Computed values

SrAu5Zn, (100) film, about 11 Å thick, with Pd for the outermost Au / DFT-PBEsol / WF: 4.3 eV
Zr3TiN4 [I4/mmm], (100) surface, 6.7 Å film / hybrid DFT (HSE06) / WF: 2.1 eV
Cu3Sn(11-20) [No. 194], 5.5-Å-thick slab / DFT (LDA) / WF: 4.4 eV
Pd8Zn3P2(010) [No. 65], 12.7-Å-thick slab / BEEF-vdW / WF: 5.3 eV
TaNi2Al5(100) [No. 139], 9.8-Å-thick slab / DFT-PBEsol / WF: 4.5 eV
PdAg3(10-10) [No. 194], 9.8-Å-thick slab / r²SCAN-L / WF: 4.4 eV
ZrCrB(001) [No. 129], 20.1-Å-thick slab / hybrid DFT (HSE06) / WF: 3.6 eV
La2Rh2In [P4/mbm], (100) surface, 11.4 Å film / DFT (LDA) / WF: 2.8 eV
CaYCu2Ga4 [Amm2], (110) surface, 8.9 Å film / DFT (r2SCAN) / WF: 3.3 eV
Sc2S3, point defect Bi_S (3-fold site) in a sheet, 1/21 substitution / TPSS (remark: doubtful) / WF: 5.4 eV
YScSi(100) [No. 139], 8.3-Å-thick slab / rMS-RPBEl / WF: 3.1 eV
Ca5PdAg4(101) [No. 123], 10.6-Å-thick slab / DFT-PBEsol / WF: 3.3 eV
Ta3W4Cr(110) [No. 123], 11.1-Å-thick slab / DFT (r2SCAN) / WF: 4.8 eV
ScFe4As2(100) [No. 136], 3.5-Å-thick slab / MGGAC (remark: doubtful) / WF: 4.5 eV
Sr3Ga4 [Immm], (100) surface, 6.4 Å film / DFT-PBEsol / WF: 2.9 eV
PdZrWSe6, 2D sheet / DFT-PBEsol (remark: doubtful) / WF: 5.3 eV
MgLaAg2(11-20) [No. 194], 9.6-Å-thick slab / MS-B86bl / WF: 3.2 eV
Y3Ni2AuIn3(10-10) [No. 189], 6.5-Å-thick slab / vdW-DF2 / WF: 3.7 eV
TiTaW2(110) [No. 216], 6.7-Å-thick slab / DFT (r2SCAN) / WF: 4.8 eV
Y3C2, (11-20) film, about 7 Å thick, with Lu for the outermost Y / SG4 / WF: 2.6 eV
V11Co(001) [No. 71], 18.4-Å-thick slab / DFT (r2SCAN) / WF: 4.8 eV
MnCu2Zn6(010) [No. 12], 7.6-Å-thick slab / DFT (r2SCAN) (remark: not the ground state) / WF: 4.3 eV
AuCuZn2(100) [No. 59], 11.0-Å-thick slab / r²SCAN+D3(BJ)-ATM / WF: 4.8 eV
CaMn4Ge6(001) [No. 121], 8.7-Å-thick slab / HSEsol (remark: doubtful) / WF: 5.1 eV
Co4Ni(010) [No. 71], 5.2-Å-thick slab / HSE12s (remark: doubtful: the cells may be in different spin or electronic states, so their differences needn't come from the stated change) / WF: 3.9 eV
FePd5, (010) film, about 11 Å thick / WC / WF: 4.9 eV
CuGeP2(110) [No. 122], 5.6-Å-thick slab / DFT (r2SCAN) / WF: 5.4 eV
TiSiO4, slab cut parallel to the (010) plane, ~9 Å thick, indexed on the ordered crystal's axes, outermost O replaced by Se / HISS (remark: doubtful: this k-mesh is coarse for a metal) / WF: 5.4 eV
Mg2Pt3Al(010) [No. 65], 12.3-Å-thick slab / DFT-PBEsol / WF: 4.6 eV
BaNiGe(100) [No. 129], 10.3-Å-thick slab / DFT (r2SCAN) / WF: 2.7 eV
NbWS3Se, point defect Sb_Se in a sheet, 1/6 substitution / r²SCAN+SOC (remark: doubtful) / WF: 5.9 eV
TiNbNi [Ima2], (010) surface, 6.1 Å film / hybrid DFT (HSE06) / WF: 3.4 eV